Simulation summary

compound & space group & system & measured & method & result \\
\hline
La2O2Te & I4/mmm & -2% biaxial strain in the (001) plane & unstrained La2O2Te (tetragonal, I4/mmm): a = 4.12, c = 13.1 Å & DFT (PBE) & unit-cell parameter a 4.053 Å; c-axis lattice parameter 13.39 Å; density 6.602 g/cc; average nearest-neighbour interatomic distance 2.611 Å; shortest center-to-vertex distance in the Te coordination polyhedron 3.561 Å; d_max from Te to its first coordination shell 4.584 Å \\
Ga2B2N3P & Pmm2 & at 2 GPa & - & rev-vdW-DF2 & unit-cell parameter a 3.018 Å; b-axis length 6.176 Å; c-axis lattice parameter 5.367 Å; density 3.885 g/cc; average nearest-neighbour interatomic distance 1.607 Å \\
Ti3Fe3B & Fd-3m, no. 227 & - & - & DFT (PBE) & unit-cell parameter a 11.35 Å \\
ordered W0.5Mo0.5SeTe & P-6m2, no. 187 & -0.75% biaxial strain in the (0001) plane & - & PBE+D3(BJ) & unit-cell parameter a 3.362 Å; c-axis lattice parameter 13.25 Å; density 8.871 g/cc; average nearest-neighbour interatomic distance 2.626 Å; shortest center-to-vertex distance in the W coordination polyhedron 2.706 Å; d_max from W to its first coordination shell 2.706 Å \\